1. OH-terminated α-Al$_{2}$O$_{3}$(0001) with 15.3 bridging OH nm⁻², band of the bend of OH bonded to two Al and Mo (mixed with the bend of OH bonded to two Al; the 4th highest in wavenumber of 4 such; one mode per cell) at the reacting site after the step O-H* + MoOCl4 → O-MoOCl3* + HCl, supercell cross-section 1.4 nm²: rev-vdW-DF2 (remark: such values missed their lab check in r2SCAN+rVV10; the product may have lower forms; less sure, as it couples to atoms that were held) harmonic vibrational frequency 788 1/cm
2. (110) face of silicon with one hydrogen atom chemisorbed on each outermost atom, band of the antisymmetric C-H stretch of CH3 bonded to Si (6 modes per cell) at the reacting site after the step Si-H* + SiMe3(NMe2) → Si-SiMe3* + HNMe2, supercell cross-section 1.3 nm²: rev-vdW-DF2 (remark: the product may have lower forms) intensity-weighted mean harmonic frequency 3007 1/cm
3. hydroxylated α-cristobalite SiO$_{2}$(101) (single silanols, 4.9 OH/nm²), band of the symmetric C-H stretch of CH3 bonded to N (4 modes per cell) at the reacting site before the step O-Hf(C5H5)(NMe2)2* → O-HfH(C5H5)(NMe2)* + MeN=CH2 (earlier: HfCp(NMe2)3 binds at O-H and loses NMe2 as HNMe2), supercell cross-section 1.6 nm²: r2SCAN+rVV10 (remark: such values missed their lab check in r2SCAN+rVV10) intensity-weighted mean harmonic frequency 2950 1/cm, anharmonic vibrational frequency in the Morse approximation 2819 1/cm, harmonic frequency ω of the deuterated analog (D for H) 2120 1/cm
4. (0001)-oriented β-Si$_{3}$N$_{4}$ with 6.0 NH$_{2}$ and 6.0 NH surface species per nm², band of the scissor of NH2 bonded to Si (3 modes per cell) at the reacting site before the step N-H* + Hf(OMe)4 → N-Hf(OMe)3* + MeOH, supercell cross-section 1.5 nm²: DFT (PBEsol) (remark: such values missed their lab check in r2SCAN+rVV10) intensity-weighted mean harmonic frequency 1444 1/cm
5. monoclinic hafnium oxide, Sr at the Hf position paired with C at the O position, charge +4, at a 3-fold site of O, C1 symmetry, local vibrational mode: the 3rd highest of 4, mostly of atoms other than the defect's C: PBEsol at r2SCAN's lattice (remark: its lab check passed, but had no case like this) harmonic frequency 1065 1/cm
6. adsorbate-free Ru(0001), band of the rock of CH3 bonded to N (the 2nd highest in wavenumber of 3 such; one mode per cell) at the reacting site before the step NMe2* + H* → HNMe2 (earlier: HNMe2 dissociates at a bond to H), supercell cross-section 1.0 nm²: rev-vdW-DF2 (remark: such values missed their lab check in r2SCAN+rVV10) harmonic vibrational frequency 1082 1/cm